Calculated properties

compound  space group  system  method  two-signed thermoelectric power at T = 600 K [uV/K]
HgGeS  P2<sub>1</sub>/m  temperature: 600, bands: hse06, doping: 20  Boltzmann transport in two models of scattering (r2SCAN's bands fitted to HSE06's, with spin-orbit coupling)  0.0
YBi  P-6m2  -  Boltzmann transport in two models of scattering (r2SCAN's bands fitted to HSE06's, with spin-orbit coupling)  66
YSb  P-6m2  -  Boltzmann transport in two models of scattering (r2SCAN's bands fitted to HSE06's, with spin-orbit coupling)  65
hR24-WB<sub>3</sub>  -  temperature: 600, bands: hse06, doping: 20  Boltzmann transport in two models of scattering (r2SCAN's bands fitted to HSE06's, with spin-orbit coupling)  0.0
WSi2  Fddd  -  Boltzmann transport in two models of scattering (r2SCAN's bands fitted to HSE06's, with spin-orbit coupling)  67
WC-type ZrTe  -  -  Boltzmann transport in two models of scattering (r2SCAN's bands fitted to HSE06's, with spin-orbit coupling)  -37
In4Te2S  Pnnm  temperature: 600, bands: hse06, doping: 19  Boltzmann transport in two models of scattering (r2SCAN's bands fitted to HSE06's, with spin-orbit coupling)  -73
Pb<sub>5</sub>Bi<sub>4</sub>Sn<sub>2</sub>Te<sub>11</sub>Se<sub>2</sub>  P-1  temperature: 600, bands: hse06, doping: 19  Boltzmann transport in two models of scattering (r2SCAN's bands fitted to HSE06's, with spin-orbit coupling)  -113
ScInSe<sub>2</sub>  R-3m  temperature: 600, bands: hse06, doping: 21  Boltzmann transport in two models of scattering (r2SCAN's bands fitted to HSE06's, with spin-orbit coupling)  -48
Sr<sub>2</sub>GeI<sub>2</sub>  C2/m  temperature: 600, bands: hse06, doping: 19  Boltzmann transport in two models of scattering (r2SCAN's bands fitted to HSE06's, with spin-orbit coupling)  410